Within DD-PBE0 on HSE06 geometries, a pair made of a substitutional Mn impurity at the Ga site and an interstitial H atom (Mn_Ga–H_i) in GaN (charge 0, spin 5/2, about C3v symmetry, nucleus: Ga with 4 N at 1.93 to 2.00 Å, 2.73 Å from the atom with the most spin, mean of 3 alike) (remark: the isotropic part lacks core polarization) is found to have an isotropic ⁶⁹Ga hyperfine coupling a of 2.03 MHz and an axial ⁶⁹Ga hyperfine coupling b (A∥ = a + 2b) of 0.62 MHz.